r²SCAN shifted to the HSE06 gap predicts that Rb2CaSi4O10 (P-1) has a direct absorption onset at α = 1 μm⁻¹ of 6.55 eV, a calculated absorption onset energy minus bandgap of 0.50 eV, a direct absorption onset at α = 10 μm⁻¹ of 8.19 eV, a 589 nm absorption coefficient due to k-conserving transitions of 0.00 per μm and an ideal solar cell efficiency for a 0.5 μm thick absorber with direct absorption only of 0.0 %.
r²SCAN gives VCrMn2 (P4/mmm) a V 3d partial density of states at the Fermi level per eV per V atom of 0.25, a Cr 3d partial density of states at the Fermi level per eV per Cr atom of 0.43 and a Mn 3d partial density of states at the Fermi level per eV per Mn atom of 0.14.
r²SCAN+U+rVV10 gives K2VI5 (C2) an electron effective mass along the b axis of 1.9 m_e.
r²SCAN gives palladium silver antimonide (Pd6Ag3Sb) (P21/m, No. 11) a cell volume per atom of 16 Å3/atom.